Compound, Functional, Remark, Result
amorphous B2Ti2O7 on GaN, dielectric-dependent PBE0, a learned potential made the glass, computed insulator gap 6.172 eV
"Al0.125Ga0.875As0.5625Sb0.4375–GaAs1−xSbx (x = 0.4375) heterointerface, pseudomorphic on InP(001)", HSE06 with spin–orbit coupling, -, electron barrier from the first layer into the second -0.097 eV; hole barrier from the first layer into the second -0.056 eV; computed first layer's gap 0.843 eV; computed second layer's gap 0.690 eV